Simulation summary

crystal  space group  system  functional  surface energy per unit area [J/m^2]
BaYSnS  Cmcm  (010) surface  r2SCAN  0.3